Simulation summary

Q: What does PBEsol+D3(BJ) give for Al_Ag[0] in LiAgAl2S4 (space group I-42m) (relative to the pure elements, supercell of 40 atoms) (remark: doubtful: it includes the strain energy of another functional's geometry)?
A: The ΔEf is 1.7 eV.

Task: estimate the r2SCAN+rVV10 result for v_Se[0] (site 3 of 4) in ordered Cd0.8Hg0.2S0.2Se0.8 (space group Imm2) (relative to the pure elements, supercell of 30 atoms).
Answer: ΔEf 2.9 eV

Q: What does DFT (PBEsol) give for a neutral Co interstitial in CoHfF6 (space group Fm-3m) (32-atom cell, from the pure elements)?
A: The ΔEf is 4.8 eV.

Q: What does OFR2 give for a neutral Mo-on-Te antisite (site 2 of 4) in TaMo3S4Te4 (space group Pm) (24-atom cell, from the pure elements) (remark: doubtful: it includes the strain energy of another functional's geometry)?
A: The ΔEf is 3.6 eV.

Task: estimate the DFT-LDA result for a neutral I vacancy in HfTiI6 (space group P-31m) (24-atom cell, from the pure elements) (remark: doubtful: it includes the strain energy of another functional's geometry).
Answer: ΔEf 3.4 eV

Task: estimate the DFT (r2SCAN) result for v_Nb[0] (site 4 of 4) in Nb7Mo (space group P4/mmm) (supercell of 32 atoms, under molybdenum-rich conditions).
Answer: ΔEf 3.8 eV

Q: What does r2SCAN+SOC give for a neutral Cu interstitial in La2AuCu2 (space group P4/mbm) (30-atom cell, from the pure elements) (remark: doubtful: it includes the strain energy of another functional's geometry)?
A: The ΔEf is 0.5 eV.

Task: estimate the MS1 result for B_i[0] in Sb2Se (space group P-3m1) (supercell of 36 atoms, under antimony-rich conditions) (remark: doubtful: it includes the strain energy of another functional's geometry).
Answer: ΔEf 2.3 eV